First-principles data

Compound	Space group	System	Functional	r²SCAN+rVV10 κl,avg at T = 300 K [W m-1 K-1]	Minimum principal component of κph(300 K) from the BTE at the r²SCAN level [W m-1 K-1]	Ratio of largest to smallest principal lattice thermal conductivity at 300 K from the phonon Boltzmann equation at the r²SCAN level	Mean relative phonon linewidth at 300 K (BTE, r2SCAN) [%]	Fraction of the phonon thermal conductivity carried by interband tunneling at 300 K (r2SCAN BTE) [%]
BeNH	P4/nmm	temperature: 300	Boltzmann equation in r²SCAN+rVV10	80.5	9.10	12.76	1.09	0.59